single H-WTe2 sheet on a polar single sheet of Ga2S3 in the α-In2Se3 structure type, 1×1 on 1×1 cells, the polar layer strained to fit, the polar layer's dipole towards H-WTe2, which lies on its fourfold side by optB86b-vdW (remark: not checked against measurements) => electric potential of the vacuum above relative to the vacuum below 1.487 V